crystal  symmetry  theory  calculated bandgap energy [eV]
PbHg5Cd12Se6S12  Cm, #8  DD-r2SCANH with spin-orbit coupling  1.3
Ga3Te2S  C2/m  DFT-HSE06  1.2
Zn15SnGe8Si8As32  P-4, #81  r2SCANh  0.0
BiGaS3  Pm, #6  DFT-HSE06  2.7